Simulation summary

- Bi$_2$FeO$_7$Se$_2$Cl$_3$ (P2$_1$/m, no. 11): r²SCAN+U+rVV10 dE_g/dP -10.6 meV/GPa, calculated volume deformation potential of the band gap a$_V$ 0.48 eV, calculated dE_g^dir/d ln V 0.39 eV, logarithmic volume derivative of the magnetic moment 0.02, B 45.3 GPa
- Ga$_6$PdCa$_2$ (P$\bar{3}$m1, no. 164): r2SCAN meta-GGA elastic shear modulus 26.4 GPa, E-modulus 70.5 GPa, Poisson coefficient 0.33, density ρ 5.87 g/cc, B 69.8 GPa, Ranganathan–Ostoja-Starzewski anisotropy index 0.36
- PtYCa$_2$ (P4mm, no. 99): r2SCAN meta-GGA (ρλ)_max (worst transport axis) 20.7 ×10⁻¹⁶ Ω m²
- Co$_2$KSe$_2$ (I4/mmm, no. 139): r2SCAN meta-GGA elastic shear modulus 24.8 GPa, E-modulus 62.1 GPa, Poisson coefficient 0.25, density ρ 5.01 g/cc, B 40.6 GPa, Ranganathan–Ostoja-Starzewski anisotropy index 0.42
- CrCoMg$_{30}$O$_{32}$ (P4/mmm, no. 123): r²SCAN+U spin splitting between the valence band edges 0.72 eV, fully spin-polarised energy range at the bottom of the conduction band 0.78 eV
- AgAl2Te3Br (Cm): r²SCAN+rVV10 splitting of the top two valence bands 0.57 eV
- Fe$_2$LaGeSi (I4mm, no. 107): r2SCAN meta-GGA absorption cross section per unit volume of a small sphere in water from 400 to 700 nm 15 μm²/μm³, absorption cross section per unit volume of a small sphere in water from 700 to 1350 nm 6.3 μm²/μm³
- AuPt$_2$Hf (Pmmn, no. 59): r2SCAN meta-GGA E$_f$ -0.91 eV per atom
- Pd2Au8Sn (C2/m): r2SCAN meta-GGA zz component of the Pd electric-field-gradient tensor in its principal axis system -0.89 ×10²¹ V/m², palladium electric field gradient (EFG) asymmetry parameter 0.89, magnitude of C$_Q$(Pd) 14.2 MHz, highest Pd NQR frequency 3.82 MHz, zz component of the Sn electric-field-gradient tensor in its principal axis system -1.58 ×10²¹ V/m², tin electric field gradient (EFG) asymmetry parameter 0.74
- TlNaTeF$_6$ (P$\bar{3}$1c, no. 163): HSE06 hybrid DFT calculated band-gap energy 4.77 eV
- ZnBa$_2$SbP (P2$_1$/m, no. 11): r²SCAN+rVV10 shortest Zn–P distance 2.26 Å, shortest Zn–Sb distance 2.70 Å, shortest Ba–P distance 3.06 Å
- Cd$_2$MnP$_2$O$_8$ (P$\bar{1}$, no. 2): r²SCAN+U shifted to the HSE06 gap energy at which direct absorption first reaches 1 per micrometre 5.02 eV, calculated absorption onset relative to the band gap 1.68 eV, energy at which direct absorption first reaches 10 per micrometre 6.44 eV, linear absorption coefficient (direct transitions, 589 nm) 0.00 per μm, ideal solar cell efficiency for a 0.5 μm thick absorber with direct absorption only 0.1 %